First-principles data

| Crystal | Space group | Functional | Formation enthalpy [eV/atom] |
|---|---|---|---|
| MoSi₆TaW | Fmm2 | r2SCAN | -0.4 |